Calculated properties

product complex (PC) of the gas-phase ligand-transfer reaction Pt(acac)2 + SiCl4 → Pt(acac)Cl + SiCl3OC(CH3)(CHC(CH3)(O)), singlet; acac: acetylacetonate by PBE0-D3(BJ)//ωB97X-D3(BJ) (remark: not checked against measurements) → enthalpy at 298 K relative to the separated reactants -24.1 kJ/mol
Co (cobalt) (Fm-3m), in tension along [111], other stresses relaxed by GGA-PBEsol (remark: not checked against measurements; the functionals may not fail in the same way; in PBEsol an instability sets in before the peak) → engineering tensile strain at the peak stress 25 %
zinc-blende InP (F-43m), Sn on In's site next to interstitial H, charge 0, C3v symmetry, local vibrational mode: the highest of 4, mainly a stretch of P-H by PBEsol at r2SCAN's lattice → harmonic wavenumber (64-site cell, one k-point) 2051 cm-1
gaseous Hf(MeCp)2(OMe), name: methoxobis(methylcyclopentadienyl)hafnium by G0W0@ωB97X-D3(BJ)//ωB97X-D3(BJ) (remark: not checked against measurements) → binding energy of occupied level 7 (counted from the highest, with levels of like energy grouped) 10.2 eV, binding energy of occupied level 8 (counted from the highest, with levels of like energy grouped) 12.2 eV, binding energy of occupied level 9 (counted from the highest, with levels of like energy grouped) 12.3 eV, binding energy of occupied level 10 (counted from the highest, with levels of like energy grouped) 12.6 eV, binding energy of occupied level 11 (counted from the highest, with levels of like energy grouped) 13.2 eV, binding energy of occupied level 12 (counted from the highest, with levels of like energy grouped) 13.5 eV
wurtzite GaN (P63mc), As on N's site next to Mn on Ga's site, charge +1, spin 3/2, about Cs symmetry, nucleus: Ga with 4 N at 1.92 to 1.98 Å, 2.88 Å from the atom with the most spin by HSE (remark: the isotropic part lacks core polarization) → principal ⁶⁹Ga hyperfine value (smallest in size) 16.7 MHz, principal ⁶⁹Ga hyperfine value (middle in size) 16.8 MHz, principal ⁶⁹Ga hyperfine value (largest in size) 19.7 MHz
ordinary Si-Si bond close to the interface of SiO2 with Si0.5Ge0.5(001) coherently strained to Si, 1.6 Å into the Si0.5Ge0.5 from interface 1, at a site bonded to 1 Ge + 1 O + 2 Si by HSE (remark: one site in one model) → shortest distance across the site, Si-Si (charge state 0) 2.33 Å
hydroxylated hexagonal La2O3(0001), with 10.0 OH per nm², O atom (bonded to C; accepting 3 H bonds from O) of intact adsorbed hexafluoroacetylacetone (enol), coverage 0.83 per nm² by r2SCAN ΔSCF on r2SCAN+rVV10 geometries (remark: not checked against measurements; one of several forms of this termination; the surface is metastable, as it has a lower form; a bond of the surface opens; a little less sure, as it converged slowly) → core-level O 1s binding-energy shift (relative to O bonded to C in gaseous Hhfac) -4.22 eV, final-state (screening) part of the O 1s shift (relative to O bonded to C in gaseous Hhfac) -1.11 eV
(100) surface of HfF4, reaction Hf* + F* + Hdmae(g) → Hf(dmae)* + HF(g) (dmae = 2-dimethylaminoethoxide) at a top Hf atom (originally bonded to 6 F), 1.52 nm² cell by r2SCAN+rVV10 (remark: not checked against measurements) → reaction energy of the ligand's uptake -1.20 eV
gaseous BF2(OH), name: difluoro(hydroxy)borane by binary-encounter-Bethe (BEB) theory on Hartree-Fock orbitals with an ωB97M-V threshold (remark: this method missed its lab check) → peak total electron-impact ionization cross section 4.86 Å²
In in place of one N atom in the top plane of the N-terminated ε-TaN(10-11) surface, In relaxes off the site by BEEF-vdW on rescaled rev-vdW-DF2 geometries (remark: the same calculation in rev-vdW-DF2 missed its lab check on pure metals; metastable, as the impurity lies lower away from the site; reference state: metastable, as a structure with a displaced host atom lies over 1 eV lower) → segregation energy (from the like site 4.8 Å deep, negative if this site is favored) -8.99 eV
clean Ru(0001) surface, band of the up-and-down vibration of H bonded to three Ru (mixed with the in-plane vibration of H bonded to three Ru; one mode per cell) at the reacting site after the step C5H5* → C5H4* + H* (earlier: Cp is adsorbed alone), 1.0 nm² cell by rev-vdW-DF2 (remark: not checked against measurements; the product may have lower forms) → infrared intensity (per cell, field normal to the surface) 0.0 km/mol
amorphous multicomponent oxide with In, Ga and Zn cations in a mole ratio of 3:1:1, O atom (bonded to 3 In and 1 Zn; 3.16 Å from the defect) at interstitial H (charge +1; as a hydroxyl; nearest metals Zn at 2.4 Å, Zn at 2.4 Å, In at 2.7 Å, In at 2.9 Å and Ga at 3.0 Å) by r²SCAN (remark: not checked against measurements; a learned potential made the glass; without the cell's charged background, about 0.2 eV higher per unit of positive charge; with the core hole its sign may differ) → initial-state O 1s binding-energy shift (relative to its element's mean in the defect-free film) 0.31 eV, initial-state O 1s binding-energy shift (relative to the same atom without the defect) 0.05 eV
amorphous SiO2 on amorphous InGaZnO4, O atom (bonded to 1 O at 1.45 Å and 2 Ga at 2.00 to 2.15 Å; 3.5 Å from the defect's centre; 5.2 Å into the amorphous InGaZnO4 from the interface) at a Ga vacancy with added 2 H (charge +1; 2.1 Å into the amorphous InGaZnO4 from the interface) in a stack by HSE06 ΔSCF (remark: atoms' shifts narrowly missed their lab check; one small model of the interface; includes a wider rearrangement of the stack; an unsure alignment; atoms move off their sites) → core-level O 1s binding-energy shift (relative to the same atom without the defect) 2.07 eV
Ni3Al (Pm-3m), He trapped at a vacancy of Al, He next to 12 Ni, including the vacancy's formation, He taken from He gas, removed Al referred to the pure element by r2SCAN+rVV10 on rescaled r2SCAN geometries (remark: not checked against measurements; run without spin, though r2SCAN would give the crystal moments) → solution energy (without zero-point energy) 5.52 eV, solution energy (with zero-point energy from r2SCAN) 5.60 eV
GaAlSb2 (P-4m2), Pt on Ga's site, an ordered alloy, with the pure elements as reservoirs by HSE (remark: a hybrid suits this metal reservoir poorly; not checked against measurements) → formation energy with Fermi level in mid gap 1.31 eV, most stable charge with Fermi level in mid gap -1 e, formation energy with Fermi level at valence band top (charge -1) 1.85 eV, formation energy with Fermi level at valence band top (charge -2) 2.76 eV
the gas-phase dissociative ionization e⁻ + Co(CO)2(NO)(thf) → Co(CO)(NO)(thf)⁺ + CO + 2 e⁻, thf: tetrahydrofuran by PBE0-D3(BJ)//ωB97X-D3(BJ) (remark: not checked against measurements) → thermochemical threshold energy at 0 K 7.60 eV
α-cristobalite SiO2(101) with 4.9 single silanols per nm², reaction Sn-O-H* + AlMe3 → Sn-O-AlMe2* + CH4 (next cycle's ligand exchange; following O-H* + SnCl4 → O-SnCl3* + HCl and then O-SnCl3* + H2O → O-SnCl2(OH)* + HCl and then O-SnCl2(OH)* + H2O → O-SnCl(OH)2* + HCl and then O-SnCl(OH)2* + H2O → O-Sn(OH)3* + HCl; the grafted Sn is bonded to one O and one OH of the surface), 1.63 nm² cell by r2SCAN+rVV10 (remark: not checked against measurements; the starting surface has a lower form) → adsorption energy before reaction (negative if bound) -1.44 eV, reaction energy (from the separated reactants to the separated products) -2.56 eV, reaction energy (from the separated reactants to the separated products, at the best site found) -2.64 eV, reaction energy (from the separated reactants to the adsorbed products, before desorption) -2.78 eV, desorption energy of the gaseous product 0.23 eV
ferroelectric Pca2_1 ZrO2(001) film sandwiched between W(110) electrodes under short-circuit conditions, 8 cation planes thick, bcc W strained to fit the film, abrupt single-domain model, polarization counted from cubic fluorite, with 1/2 O added for each outermost cation at its top interface, polarized away from the top interface, at the interface that the polarization points toward by r2SCAN+rVV10 (remark: not checked against measurements) → areal density of contacts from the film's O to the electrode's W 8.8 per nm², shortest length of contacts from the film's O to the electrode's W 2.00 Å, mean length of contacts from the film's O to the electrode's W 2.08 Å, areal density of contacts from the film's Zr to the electrode's W 28.8 per nm², shortest length of contacts from the film's Zr to the electrode's W 2.84 Å, mean length of contacts from the film's Zr to the electrode's W 3.26 Å
the product complex of the gas-phase ligand exchange NbF5 + GeH4 → NbHF4 + GeH3F, singlet by ωB97X-D3(BJ) → Nb-F distance (bond that the reaction breaks) 2.30 Å, Nb-F Mayer bond order (bond that the reaction breaks) 0.21, Ge-H distance (bond that the reaction breaks) 4.08 Å, Ge-H Mayer bond order (bond that the reaction breaks) 0.00, Nb-H distance (bond that the reaction forms) 1.73 Å, Nb-H Mayer bond order (bond that the reaction forms) 0.96
amorphous indium zinc oxide with an atomic In:Zn ratio of 5:1, O atom (bonded to 4 In; 3.42 Å from the defect) at an O vacancy (charge +2; the missing O was bonded to 4 In; nearest metals In at 1.8 Å, In at 2.4 Å, In at 2.9 Å, In at 3.0 Å and Zn at 3.2 Å) by LAK on r2SCAN geometries (remark: such values missed their lab check; a learned potential made the glass) → quadrupole coupling C_Q of ¹⁷O 2.85 MHz
Ge(111) with a monolayer of H (one on each outermost Ge atom), etch step (*Ge)GeHF2 + H2O(g) → *GeH + GeHF2(OH)(g) (H2O breaking the last Ge-Ge back bond), 1.25 nm² cell by HSE06-D3(BJ)//r2SCAN+rVV10 with a ωB97M-V cluster correction (remark: not checked against measurements) → adsorption energy before reaction (negative if bound) -0.30 eV, reaction energy (from the separated reactants to the separated products) 0.32 eV, reaction energy (from the separated reactants to the adsorbed products, before desorption) 0.06 eV, desorption energy of the gaseous product 0.26 eV
anatase TiO2 (101) (bulk I41/amd, free-standing slab, 6 cation layers), 2×1 cell, bare, doped with 1 Y for Ti and 1 interstitial H per 39 Å² cell, dopants in the outermost cation layer by one-shot HSE06 on r2SCAN+rVV10 orbitals and geometries (remark: not checked against measurements; the k-mesh can miss a band edge) → ionisation energy (face near the dopants) 6.87 eV, ionisation energy (far face) 8.37 eV
monoclinic HfO2 (P21/c), Mg on Hf's site next to W on Hf's site, charge +1, spin 1/2, about C1 symmetry, nucleus: O with 3 Hf at 2.03 to 2.14 Å, 2.79 Å from the atom with the most spin by DD-PBE0 on HSE06 geometries (remark: this charge is never the stable one) → isotropic ¹⁷O hyperfine coupling a -6.93 MHz, axial ¹⁷O hyperfine coupling b (A∥ = a + 2b) -7.06 MHz, quadrupole coupling eQVzz/h of ¹⁷O -1.16 MHz, net spin on the atom (in its Voronoi cell) 0.039 electrons
amorphous multicomponent oxide with In, Ga and Zn cations in a mole ratio of 5:1:3, O atom (bonded to 4 In; 3.27 Å from the defect) at interstitial H (charge -1; as H on metal; nearest metals Zn at 1.7 Å, Zn at 1.9 Å, In at 2.3 Å, Ga at 2.4 Å and Zn at 3.1 Å) by HSE06 on r2SCAN geometries (remark: such values missed their lab check; a learned potential made the glass; usually not the lowest form at this charge) → quadrupole coupling C_Q of ¹⁷O 2.52 MHz